Calculated properties

According to r2SCAN+rVV10, octafluorocyclobutane adsorbed on bare hexagonal La2O3(0001) (coverage 0.83 per nm², intact) has a shortest adsorbate–surface F–La distance of 2.99 angstrom and a largest C-F bond length change, adsorbed minus free molecule of 0.011 angstrom.